Simulation summary

| formula | space group | system | theory | remark | result |
|---|---|---|---|---|---|
| gaseous La(NH2)(NEtMe)2⁺ | - | doublet, cation of: amidobis(ethylmethylamido)lanthanum | ωB97X-D3(BJ) | - | shortest La-N distance (center to ligand) 2.224 Å; longest La-N distance (center to ligand) 2.589 Å; smallest N-La-N angle 95 degrees; largest N-La-N angle 110 degrees |
| monoclinic HfO₂ | - | complex formed by O-site C and Hf-site Ca, q = +2, 3-fold coordinated O site, host O–Hf bond lengths 2.04–2.14 Å | r²SCAN | such values missed their lab check | initial-state O 1s binding-energy shift from the perfect crystal (one atom 1.6 Å from the defect's centre) 2.58 eV; initial-state O 1s binding-energy shift from the perfect crystal (one atom 2.0 Å from the defect's centre) 2.66 eV; initial-state O 1s binding-energy shift from the perfect crystal (one atom 2.3 Å from the defect's centre) 0.23 eV; initial-state O 1s binding-energy shift from the perfect crystal (one atom 2.4 Å from the defect's centre) 0.09 eV; initial-state O 1s binding-energy shift from the perfect crystal (one atom 2.9 Å from the defect's centre) -0.12 eV; initial-state O 1s binding-energy shift from the perfect crystal (one atom 3.1 Å from the defect's centre) 0.43 eV |
| the reaction H2O* → OH* + H* on Rh(111) precovered with 1.9 acac per nm² | - | 1.57 nm² cell, acac: acetylacetonate | r2SCAN+rVV10//rev-vdW-DF2 | the same calculation in rev-vdW-DF2 missed its lab check on clean surfaces' barriers; any barrier to entering the layer is left out; the slab's lower magnetic state isn't used | energy of the transition state relative to the gas-phase reactant 0.12 eV |
| WO₂Cl₂* dissociation into WO₂Cl* and Cl* on the Si-terminated (112) surface of tetragonal WSi₂ with 18.5 preadsorbed W atoms per nm² | - | 1.24 nm² surface supercell | harmonic transition-state theory on r2SCAN+rVV10//rev-vdW-DF2 | the same calculation in rev-vdW-DF2 missed its lab check on clean surfaces' barriers; the surface itself rearranges; an adsorbed state may be short-lived; it may split as it lands; the layer is metastable; may be too fast, as any rise to the separated fragments isn't counted | log10 of the forward rate constant in s⁻¹ (200 °C) 8.1; log10 of the forward rate constant in s⁻¹ (300 °C) 8.9; log10 of the forward rate constant in s⁻¹ (400 °C) 9.5 |
| indium gallium oxide (amorphous, 1 In per 1 Ga) | - | O atom (bonded to 1 In and 2 Ga; to 2 In and 2 Ga without the defect; 2.51 Å from the defect) at an O vacancy (charge +2; the missing O was bonded to 3 In and 1 Ga; nearest metals In at 2.3 Å, Ga at 2.4 Å, In at 2.6 Å, In at 2.8 Å and In at 3.8 Å) | HSE06 on r2SCAN geometries | such values missed their lab check; a learned potential made the glass | quadrupole coupling C_Q of ¹⁷O 3.96 MHz |
| individual Al atom on an uncovered GaAs(110) substrate | - | - | transition-state theory on rev-vdW-DF2 with r2SCAN+rVV10's prefactor | the same calculation in r2SCAN+rVV10 missed its lab check on barriers | rate per path of hopping in the easiest direction (25 °C) 1.5e+09 s⁻¹; rate per path of hopping in the easiest direction (100 °C) 6.9e+09 s⁻¹; rate per path of hopping in the easiest direction (250 °C) 4.1e+10 s⁻¹; rate per path of hopping in the easiest direction (400 °C) 1.1e+11 s⁻¹ |
| (101) face of alpha-cristobalite SiO₂ carrying 4.9 hydroxyls per square nanometre as single silanols | - | C atom (in C2H6GaO3; bonded to 3 H and O) of the adsorbed product of the step O-GaMe2* + O3 → O-GaMe(OOOMe)* (earlier: GaMe3 binds at O-H and loses Me as CH4), at a coverage of 0.61/nm² | r2SCAN ΔSCF on r2SCAN+rVV10 geometries | its lab check passed, but had no case like this; the product may have lower forms | core-level C 1s binding energy (from the vacuum level of the adsorbate-free surface, calibrated to one measured line) 291.53 eV |
| surface reaction AlCl₃(ads) → AlCl₂(ads) + Cl(ads) on Al/Co-terminated CoAl(110) initially covered with CO at 6.6 per nm² | - | 0.91 nm² surface supercell | harmonic transition-state theory on optB88-vdW//rev-vdW-DF2 | the same calculation in rev-vdW-DF2 missed its lab check on clean surfaces' barriers; the layer rearranges into a higher form than its reference, and a lower one may exist; the saddle has no imaginary mode on a rigid slab; may be too fast, as any rise to the separated fragments isn't counted | log10 of the forward rate constant in s⁻¹ (200 °C) 0.3; log10 of the forward rate constant in s⁻¹ (300 °C) 2.5; log10 of the forward rate constant in s⁻¹ (400 °C) 4.0 |
| NH₂/H-terminated AlN(101̄0) (one NH₂ on each surface Al, one H on each surface N) | - | band of the rock of NH2 bonded to Al and Hf (one mode per cell) at the reacting site after the step N-H* + HfCl4 → N-HfCl3* + HCl, 0.9 nm² supercell | PBEsol | not checked against measurements; the product may have lower forms; less sure, as it couples to atoms that were held; rough, from few k-points | infrared intensity (per cell, summed over both in-plane directions) 270 km/mol |
| Pbcn Hf₀.₅Zr₀.₅O₂ (101) slab in vacuum (8 cation layers) | - | Miller indices referred to a 4.9 × 5.7 × 5.2 Å cell, alternating Hf and Zr planes, 2 H₂O adsorbed per 41 Å² cell on each surface | one-shot HSE06 on r2SCAN+rVV10 orbitals and geometries | not checked against measurements; it may have no barrier to the lower form; only metastable | energy relative to the bulk monoclinic (P21/c) phase and free H2O at 0 K 180.4 meV per cation |
| Ru2Al3 | I4/mmm | Re migration by the vacancy mechanism, on Al's site, paired with a vacancy of Al | r²SCAN | - | Bader charge of Re (in the lowest state) 0.21 e; magnetic moment of Re (in the lowest state) 0 μB; relaxation volume (in the lowest state) -4.7 Å³; shortest Re-Ru distance (in the lowest state) 2.54 Å; shortest Re-Al distance (in the lowest state) 2.92 Å |
| GB diffusion of O in fcc Ir, Σ9 (114)[11̄0] symmetric tilt boundary | - | - | PBEsol | the same calculation in r2SCAN missed its lab check | segregation energy from its most stable site in bulk Ir (negative if bound) -1.56 eV |
| polar orthorhombic (Pca21) Hf₀.₂₅Zr₀.₇₅O₂ with Ba on 3.12% of the cation sites and compensating vacancies on 1.56% of the O sites | - | fully relaxed, single Zr₂₄Hf₇BaO₆₃ SQS | r2SCAN+rVV10 | not checked against measurements | Hill bulk modulus 199 GPa; Hill shear modulus 104 GPa |
| protonolysis reaction Ga(CH₃)₃(g) + PH₃(g) → Ga(CH₃)₂(PH₂)(g) + CH₄(g) | - | - | ωB97X-D3(BJ) | - | activation entropy at 298 K and 1 bar (from separated reactants, singlet path) -150.3 J/(mol K); zero-point contribution to the activation enthalpy (from separated reactants, singlet path) 2.8 kJ/mol |
| Pt(C₂H₄)F₅ adsorbate on Pt(111) | - | - | optB88-vdW//rev-vdW-DF2 | the same calculation in rev-vdW-DF2 missed its lab check; some starts fell apart, so it may be short-lived | formation energy (against Pt(s), CH4(g), HF(g) and H2(g)) 5.08 eV |
| a (110) superlattice of rock-salt MgO and ZnO | - | 2 and 2 cation planes in turn, stress-free, space group Pmmn | HSE06 on r2SCAN+rVV10 geometries | not checked against measurements | calculated band gap 4.4 eV |
| indium zinc oxide (amorphous, 1 In per 1 Zn) | - | O atom (bonded to 1 In and 3 Zn; to 1 In and 2 Zn without the defect; 3.19 Å from the defect) at interstitial H (charge +1; as a hydroxyl; nearest metals Zn at 2.5 Å, Zn at 2.6 Å, Zn at 2.6 Å, In at 2.6 Å and In at 2.8 Å) | HSE06 on r2SCAN geometries | such values missed their lab check; a learned potential made the glass; the sign means little, as η is near 1 | quadrupole coupling C_Q of ¹⁷O -3.90 MHz |
| a-In–Ga–Zn–O with cation ratio In:Ga:Zn = 1:3:2 | - | O atom (bonded to 2 Ga and 1 Zn at 1.85 to 1.94 Å), no defects, quench #6 | r2SCAN with semicore states | such values missed their lab check; a learned potential made the glass; the sign means little, as η is near 1 | quadrupole coupling C_Q of ¹⁷O 5.82 MHz |
| W on Hf's site near the interface of monoclinic HfO2(001) on amorphous SiO2 | - | 1.1 Å into monoclinic HfO₂ from interface 2, site bonded to 7 O | r²SCAN | one site in one model; includes a wider rearrangement of the stack; the same calculation in HSE06 missed its lab check | transition level above valence band of monoclinic HfO2 (-1/-2) 4.37 eV |
| polar orthorhombic (Pca21) HfO2 with Mg on 6.25% of the cation sites and Mo on 6.25% of the cation sites | - | stress-free, one quasi-random Hf28Mg2Mo2O64 cell, uniform polarization reversal with the polar and spacer layers swapping roles | PBEsol | not checked against measurements | energy of the reversed state relative to the start, with the dopants left in place 3.6 meV per formula unit; spontaneous polarization (half the charge switched along c) 53.9 μC/cm² |
| Zr at the Σ9 (111)/(1̄1̄5) asymmetric [11̄0] tilt boundary of an fcc Cu bicrystal | - | 1 solute atom per 1.00 nm² | RPBE | only its sign in r2SCAN was checked against measurements | Rice-Wang change in the work of separation per solute atom (negative if embrittling) (solute left where the cleavage finds it) 0.68 eV |
| θ-Al₂O₃ | C2/m | H interstitial defect, total magnetic moment 0 μB for q = +1 and 1 μB for q = 0 | HISS | one charge is never the lowest (negative U); such values missed their lab check | relaxation energy (charge +1, from the geometry of charge 0) 4.64 eV; Huang Rhys factor (charge +1, from the geometry of charge 0) 33; effective phonon energy (charge +1, along the +1/0 configuration coordinate) 147 meV; effective phonon energy (charge 0, along the +1/0 configuration coordinate) 77 meV; emission width at 0 K (hole capture at charge 0) 1.25 eV |
| interstitially incorporated Ir in amorphous InGaZnO₄ | - | midgap Fermi level | HSE06 on r2SCAN geometries | not checked against measurements; a learned potential made the glass; charge or spin leaves the guest in some cells; an electronic state is unsure | most stable charge state 3 e |
| single Mn adatom at an A step (with a square microfacet) of Hf(0001) | - | - | transition-state theory on PBEsol | the same calculation in r2SCAN+rVV10 missed its lab check on barriers; functionals disagree on its spin; the prefactor is assumed, and may be tenfold off | rate per path of descending the step by a hop (25 °C) 460000 s⁻¹; rate per path of descending the step by a hop (100 °C) 9.4e+06 s⁻¹; rate per path of descending the step by a hop (250 °C) 3e+08 s⁻¹; rate per path of descending the step by a hop (400 °C) 2e+09 s⁻¹ |